crystal & space group & system & method & mean Nb–neighbor distance (4 nearest neighbors) [Å] \\
\hline
Lu$_{2}$TaNbO$_{8}$ & P$\bar{1}$, #2 & superlattice with 2/2 periodicity & HSE & 1.883 \\